When a C atom (in CHO2; bonded to H and 2 O) of reacted HCOOH (split into CHO2 (on Hf) and H (on N)) on amine-functionalized monoclinic HfO2(001) bearing 3.8 bridging NH2 and 3.8 bridging OH groups per square nanometer (θ = 0.95 nm⁻²) is calculated with r2SCAN ΔSCF on r2SCAN+rVV10 geometries (remark: not checked against measurements; the surface is metastable, as it has a lower form; other products may be lower), the initial-state part of the C 1s shift (relative to C bonded to H and 2 O in gaseous HCOOH) is 0.21 eV.
When interstitial B at the Σ9 (221)[1-10] symmetric tilt grain boundary in fluorite CoSi2 (most stable interstitial site that displaces no host atom, one solute atom per 1.27 nm²) is calculated with r2SCAN (remark: not checked against measurements; it's nearly two separate defects in one place), the segregation energy from its most stable form, which pushes one Co off its site into an interstice, in bulk CoSi2 (negative if bound) is 0.17 eV.
When a surface Co atom (bonded to 9 Co, and to Cl and In of the adsorbate; 0.1 Å above the adsorbate-free surface's top heavy atom) beside reacted InCl3 (split into In (on Co) and 3 × Cl (on Co)) on clean Co(0001) (θ = 1.19 nm⁻²) is calculated with PBEsol ΔSCF on r2SCAN+rVV10 geometries (remark: its lab check passed, but had no case like this; other products may be lower; about the mean of a spin-split line), the core-level Co 2p3/2 binding-energy shift (relative to the substrate's own line) is -0.21 eV.
We ran PBEsol ΔSCF on HSE06 geometries on an N atom (bonded to 4 Si at 1.84 to 2.01 Å; 4.4 Å from the defect's centre; 5.3 Å into the amorphous Si3N4 from the other interface) at an N vacancy (charge +1; 6.2 Å into the amorphous Si3N4 from the interface) in a stack of SiO2 on Si3N4 (remark: atoms' shifts narrowly missed their lab check; one small model of the interface) and found that its core-level N 1s binding-energy shift (relative to the same atom without the defect) is 1.59 eV, its initial-state part of the N 1s shift (relative to the same atom without the defect) is 1.92 eV and its final-state (screening) part of the N 1s shift (relative to the same atom without the defect) is -0.33 eV.
We ran rev-vdW-DF2 on Re_3 cluster supported on a WS2 monolayer (before reaction with the surface) (remark: the same calculation in r2SCAN+rVV10 missed its lab check; rests on an intact structure that is metastable against reacting with the surface) and found that its energy of the heaped or upright form less the flat-lying form is -1.27 eV.
When gaseous As(SiMe3)Cl2 (name: dichloro(trimethylsilyl)arsine) is calculated with G0W0@ωB97X-D3(BJ)//ωB97X-D3(BJ), the binding energy of occupied level 1 (counted from the highest, with levels of like energy grouped) is 9.0 eV, the binding energy of occupied level 2 (counted from the highest, with levels of like energy grouped) is 11.2 eV, the binding energy of occupied level 3 (counted from the highest, with levels of like energy grouped) is 11.5 eV, the binding energy of occupied level 4 (counted from the highest, with levels of like energy grouped) is 11.7 eV, the binding energy of occupied level 5 (counted from the highest, with levels of like energy grouped) is 12.4 eV and the binding energy of occupied level 6 (counted from the highest, with levels of like energy grouped) is 12.8 eV.
We ran r2SCAN ΔSCF on r2SCAN+rVV10 geometries on a Si atom (in C5H16NSi, which has no bond to the surface; bonded to 3 C and N) of reacted SiMe3(NMe2) (turned into C5H16NSi (with H from the slab, with no bond to the surface)) on OH/H2O-terminated GaN(0001) (3:1, one adsorbate on each top Ga atom) (θ = 0.95 nm⁻²) (remark: not checked against measurements; the slab has an unscreened polarization field; the surface is metastable, as it has a lower form; other products may be lower) and found that its core-level Si 2p3/2 binding-energy shift (relative to Si bonded to N and 3 C in gaseous SiMe3(NMe2)) is 1.14 eV, its initial-state part of the Si 2p3/2 shift (relative to Si bonded to N and 3 C in gaseous SiMe3(NMe2)) is 2.04 eV and its final-state (screening) part of the Si 2p3/2 shift (relative to Si bonded to N and 3 C in gaseous SiMe3(NMe2)) is -0.90 eV.
We ran ωB97X-D3(BJ) on the gas-phase protolysis Mo((CH3)3CN)2(N(CH3)2)2 + CH3OH → Mo((CH3)3CN)2(N(CH3)2)(CH3O) + HN(CH3)2 and found that its Mo-O distance (new bond in the first product) is 1.91 Å, its Mo-O Mayer bond order (new bond in the first product) is 0.84, its Hirshfeld charge on the Mo in the first product is 0.79 e, its H-N distance (new bond in the second product) is 1.01 Å and its H-N Mayer bond order (new bond in the second product) is 0.98.
When a C atom (bonded to 3 H and C; one of 6 alike) of intact adsorbed W(NtBu)2(NMe2)2 on clean Ir(111) (θ = 0.63 nm⁻²) is calculated with r2SCAN ΔSCF on r2SCAN+rVV10 geometries (remark: its lab check passed, but had no case like this; a charge-transfer final state, so the main line may lie higher), the core-level C 1s binding energy (from the Fermi level, calibrated to one measured line) is 284.83 eV.
We ran LAK on r2SCAN geometries on a Zn atom (bonded to 4 O; to 5 O without the defect; 2.69 Å from the defect) at interstitial H (charge -1; as a hydroxyl; nearest metals Ga at 2.5 Å, Zn at 2.7 Å, Ga at 2.8 Å, Zn at 2.9 Å and In at 2.9 Å) in amorphous In-Ga-Zn oxide (In:Ga:Zn = 1:3:6) (remark: such values missed their lab check; a learned potential made the glass; metals trap two of the electrons, and in HSE06 such forms are almost never as stable as charge +1; includes a lasting rearrangement of the glass) and found that its quadrupole coupling C_Q of ⁶⁷Zn is -26.6 MHz.
We ran ωB97X-D3(BJ) on the reactant complex of the gas-phase oxidative addition Ru(chd)(CO)2 + HBr → RuH(chd)Br(CO)2 (singlet; chd: 1,3-cyclohexadiene) and found that its entropy at 298 K and 1 bar relative to the separated reactants is -136.1 J/(mol K) and its total Hirshfeld charge on the first reactant's atoms is -0.17 e.
When a Ga atom (bonded to 4 O; 2.50 Å from the defect) at interstitial H (charge +1; as a hydroxyl; nearest metals Ga at 2.5 Å, Ga at 2.5 Å, Ga at 2.7 Å, Ga at 2.9 Å and Ga at 3.1 Å) in amorphous-phase Ga2O3 is calculated with LAK on r2SCAN geometries (remark: such values missed their lab check; a learned potential made the glass), the quadrupole coupling C_Q of ⁷¹Ga is 20.4 MHz.
We ran RPBE//rev-vdW-DF2 on the step in which adsorbed CH3C(O)CHCCCH and adsorbed O react to give adsorbed CH2C(O)CHCCCH and adsorbed OH on Rh(100) (remark: not checked against measurements) and found that its reaction energy (each species adsorbed separately) is -0.17 eV.
We ran rev-vdW-DF2 on the reaction SiH3N(CH3)2* → N(CH3)2* + SiH3* on Ru/Si-terminated CsCl-type RuSi(110) precovered with 14.4 Si per nm² (surface cell area 0.97 nm²) (remark: this method missed its lab check on clean surfaces' barriers) and found that its activation barrier from the adsorbed reactant is 0.50 eV and its energy of the transition state relative to the gas-phase reactant is -0.18 eV.
We ran ωB97M-V//ωB97X-D3(BJ) on InH2(CH3) + AlH3 → InH3 + AlH2(CH3) (gas-phase ligand exchange) (remark: not checked against measurements) and found that its reaction enthalpy at 298 K is -25.5 kJ/mol, its Gibbs energy of reaction at 100 °C and 1 bar is -25.2 kJ/mol, its Gibbs energy of reaction at 200 °C and 1 bar is -25.1 kJ/mol, its Gibbs energy of reaction at 300 °C and 1 bar is -25.0 kJ/mol and its Gibbs energy of reaction at 400 °C and 1 bar is -25.0 kJ/mol.
We ran HSE06 ΔSCF on r2SCAN+rVV10 geometries on a C atom (bonded to 3 H and C) of intact adsorbed acetic acid on hydroxylated α-Al2O3(1-102) (4.1 terminal OH/nm², 4.1 bridging OH/nm²) (θ = 0.82 nm⁻²) (remark: not checked against measurements; a bond of the surface opens) and found that its core-level C 1s binding-energy shift (relative to C bonded to 3 H and C in gaseous AcOH) is -1.54 eV.
When calcium and tin co-doped AlN, hexagonal BN-like polymorph with planarity enforced, 4.17% and 4.17% of cation sites respectively (fully relaxed Al44Ca2Sn2N48 supercell, one special quasi-random structure) is calculated with HSE06 on r2SCAN+rVV10 geometries (remark: not checked against measurements), the energy relative to the wurtzite phase is 231.9 meV per formula unit.
When S on Zn's site in zinc-blende ZnS (F-43m) (charge +2) is calculated with r2SCAN (remark: such values missed their lab check, which had only other elements), the initial-state Zn 2p binding-energy shift from the perfect crystal (one atom 4.6 Å from the defect's centre, the higher in value of 2 sorts there) is 0.57 eV and the initial-state S 2p binding-energy shift from the perfect crystal (one atom 4.6 Å from the defect's centre) is 0.62 eV.
We ran r2SCAN+rVV10 on the reaction Si-C + CH3OH → Si-OCH3 + H-C of one molecule with one Si-C bond in SiOCN glass (H atomic fraction 11%, model stoichiometry Si40O40N18C10H14) (before exposure to the molecule, at one typical 1.84 Å bond joining the target Si (neighbors: 1 O, 3 C) to the leaving C (neighbors: 2 H, 2 Si, angles to this bond 105°, 109° and 114°)) (remark: the glass is a bond-switching model) and found that its Bader charge of the attacked Si is 2.88 e and its Bader charge of the leaving C is -1.48 e.
We ran PBEsol with a finer k-mesh on r2SCAN+rVV10 geometries on the Rh(111)/Pca2_1-Hf0.5Zr0.5O2(111)/Rh(111) junction in short circuit (6 cation planes thick, ordered alloy, fcc Rh strained to fit the film, abrupt single-domain model, polarization counted from cubic fluorite, with 1 O added for each outermost cation at its top interface, polarized away from the top interface) (remark: not checked against measurements; includes any change in the interface's reconstruction) and found that its energy change from the stoichiometric interface (relative to O2 at 0 K, uncorrected) is -1.48 eV per O added.
When the gas-phase dissociation Fe(C2Me2)(CO)4 → Fe(C2Me2)(CO)3 + CO (C2Me2: 2-butyne) is calculated with PBE0-D3(BJ)//ωB97X-D3(BJ) (remark: not checked against measurements), the bond dissociation energy at 0 K is 0.76 eV.
When the reaction RhF5* → RhF4* + F* on Si-terminated MnP-type RhSi(011) (axes b < a < c) precovered with 7.6 F per nm² (1.58 nm² cell) is calculated with rev-vdW-DF2 (remark: the surface itself rearranges; the layer rearranges into a higher form than its reference, and a lower one may exist; the search may have missed a lower arrangement of the layer), the Rh-F distance in the transition state (breaking bond) is 2.57 Å, the magnitude of the transition state's imaginary frequency (rigid slab) is 116 cm-1, the net Bader charge on the adsorbate in the transition state is -1.97 e and the zero-point correction to the forward barrier is -0.02 eV.
We ran r2SCAN+rVV10 on the band of the Si-O stretch of OH bonded to Si (mixed with the motion of the slab's own bonds; the lower in wavenumber of 2 such; 4 modes per cell) at the reacting site before the step O-H* + SiMe3(NEt2) → O-SiMe2(NEt2)* + CH4 on amorphous SiO2 with a surface OH density of 4.1 nm⁻² (cell area 1.5 nm²) (remark: such values missed their lab check in r2SCAN+rVV10; one small patch, and a learned potential made the glass) and found that its harmonic wavenumber of the band's lowest mode is 917 cm-1, its harmonic wavenumber of the band's highest mode is 998 cm-1, its harmonic wavenumber (as seen by a field normal to the surface) is 992 cm-1 and its harmonic wavenumber (as seen by a field parallel to the surface) is 952 cm-1.
We ran r2SCAN+rVV10 on zinc and titanium co-doped AlN, hexagonal BN-like polymorph with planarity enforced, 8.33% and 8.33% of cation sites respectively (in-plane lattice fixed to that of wurtzite (0001) at -3% biaxial strain, one Al40Zn4Ti4N48 special quasirandom structure) (remark: not checked against measurements) and found that its lattice constant a is 3.043 Å and its lattice constant c is 4.666 Å.
We ran HSE06 on a N–vacancy defect pair (NP–VP) in zincblende InP (F-43m, No. 216) (charge 0, spin 1/2, about C1 symmetry, nucleus: In with 1 N at 2.25 Å and 2 P at 2.64 Å, with the most spin) (remark: this charge is never the stable one; the isotropic part lacks core polarization) and found that its principal ¹¹⁵In hyperfine value (smallest in size) is 3415 MHz, its principal ¹¹⁵In hyperfine value (middle in size) is 3426 MHz and its principal ¹¹⁵In hyperfine value (largest in size) is 3667 MHz.
We ran HSE06 on Ru on In's site in bixbyite In2O3 (Ia-3) (S6-symmetric In site, charge +2, 3 unpaired electrons) and found that its distance from Ru to O (the 6 nearest O) is 1.97 Å and its stretching force constant between Ru and O (the 6 nearest O) is 6.6 eV/Å².
When Ir at the Zr position (IrZr) in monoclinic ZrO2 (P21/c, No. 14) (charge 0, spin 1/2, about C1 symmetry, nucleus: Zr with 7 O at 2.05 to 2.26 Å, 3.2 Å from the atom with the most spin) is calculated with r2SCAN on HSE06 geometries (remark: hardly checked against measurements for such a metal; the isotropic part is numerically unsure by about 3 MHz; the isotropic part lacks core polarization; in a test radical the isotropic part was over 25% off the all-electron value), the isotropic ⁹¹Zr hyperfine coupling a is -15.7 MHz.
We ran r2SCAN on a Zn atom (bonded to 4 O; 3.44 Å from the defect) at an O vacancy with one H 2.3 Å away (charge -1; as H on metal; the missing O was bonded to 2 Ga and 1 Zn; the metals nearest to the vacant site are Ga at 1.6 Å, Ga at 1.8 Å, Zn at 2.5 Å, Zn at 2.9 Å and Zn at 3.3 Å) in amorphous Ga-Zn-O with Ga:Zn = 1:5 (remark: not checked against measurements; a learned potential made the glass; metals trap two of the electrons, and in HSE06 such forms are almost never as stable as charge +1; without the cell's charged background, about 0.2 eV higher per unit of positive charge; with the core hole its sign may differ) and found that its initial-state Zn 1s binding-energy shift (relative to its element's mean in the defect-free film) is 0.14 eV and its initial-state Zn 1s binding-energy shift (relative to the same atom without the defect) is 0.11 eV.
We ran DD-r2SCAN on Mg on Si's site next to Ti on Si's site in 4H-SiC (P63mc) (on the quasi-cubic site of Si and the quasi-cubic site of Si, net spin 1 μB at charge -1 and 0 μB at charge -2) (remark: such barriers missed their lab check, and real ones can be far lower) and found that its classical capture barrier from the configuration-coordinate curves (electron capture at charge -1) is 1.77 eV, its Marcus capture barrier (electron capture at charge -1) is 2.16 eV and its Marcus capture barrier (hole capture at charge -2) is 0.48 eV.
We ran DD-r2SCAN on Sb at the Cd position (SbCd) in sphalerite-type CdTe (total spin moment of 0 μB in the +1 charge state and 1 μB in the 0 charge state) (remark: one vibration describes it poorly; such values missed their lab check) and found that its Huang Rhys factor (charge +1, from the geometry of charge 0) is 87, its effective phonon energy (charge +1, along the +1/0 configuration coordinate) is 9 meV, its effective phonon energy (charge 0, along the +1/0 configuration coordinate) is 6 meV and its emission width at 0 K (hole capture at charge 0) is 0.13 eV.
When an O atom (bonded to 2 In and 2 Ga at 1.90 to 2.54 Å) in amorphous In-Ga-Zn-O (In:Ga:Zn = 3:2:1) (melt-quench model no. 7, without defects) is calculated with r2SCAN with semicore states (remark: such values missed their lab check; a learned potential made the glass), the quadrupole coupling C_Q of ¹⁷O is -2.89 MHz.
We ran r2SCAN on interstitial Li (Li(i)) in NbSi2 (P6222, No. 180) (remark: not checked against measurements) and found that its solution energy (against bulk Li) is 2.38 eV.